Computed values

[rev-vdW-DF2] reaction Ni(CH3N(CH3)CH2C(CH3)O)(dmap)* → Ni(dmap)* + CH3N(CH3)CH2C(CH3)O* on Al-terminated Ni2Al3(10-11), dmap: 1-dimethylamino-2-propoxide: TS Ni···N distance (bond cleavage) = 3.15 Å, imaginary frequency of the transition state (magnitude, rigid slab) = 207 cm^-1, net charge on the adsorbate at the saddle point (Bader partitioning) = -4.04 e, zero-point energy correction to the forward activation energy = -0.10 eV